* diffusion of the O interstitial or interstitialcy along the (11-21) twin boundary in WC-type TaN: RPBE (remark: not checked against measurements) migration barrier along [1-100] 2.81 eV, migration barrier along [11-2-6] 2.81 eV, lowest-direction migration energy relative to bulk -0.95 eV, migration barrier in the easiest direction minus the bulk's, plus the segregation energy -2.29 eV
* aluminium [Fm-3m], lanthanum diffusion via vacancies, on the Al sublattice, in a pair with one Al vacancy: optB86b-vdW on r2SCAN geometries (remark: not checked against measurements) migration energy for three-dimensional diffusion 0.60 eV, highest transition-state energy among the impurity hops, referenced to the ground-state impurity–vacancy complex -0.01 eV, binding energy of the solute–vacancy pair (positive values mean binding) 0.62 eV
* tungsten silicide [I4/mmm], germanium diffusion via vacancies, on the Si sublattice, in a pair with one Si vacancy: RPBE on r2SCAN geometries (remark: not checked against measurements; activation energies built on it missed their lab check) migration barrier within the (001) plane 0.75 eV, upper bound on the barrier to 3D long-range migration, E<sub>m</sub> 1.33 eV, highest transition-state energy among the impurity hops, referenced to the ground-state impurity–vacancy complex 0.48 eV
* cubic boron monoarsenide [F-43m], Al<sub>i</sub> migration, path: the lowest for long-range travel, charge +3: r²SCAN (remark: not checked against measurements) migration energy 2.11 eV, migration volume (positive if pressure raises the barrier) 4.5 Å3, biaxial strain sensitivity of the activation energy for migration, (001) plane, tension positive -60 meV/%, smallest signed change in migration barrier per unit tensile strain over all orientations, uniaxial stress along [110] -59 meV/%, (∂E<sub>m</sub>/∂ε)_max over orientations, uniaxial stress along [110], tension positive 0 meV/%